Calculated properties

ωB97M-V//r2SCAN+rVV10 predicts that Si(NCO)4 adsorbate on the (101) surface of α-cristobalite SiO2 with a single silanol coverage of 4.9 per nm² (molecular adsorbate, areal density 0.61 nm⁻²) (remark: the same calculation in r2SCAN+rVV10 missed its lab check) has an adsorption energy (negative if bound) of -0.90 eV.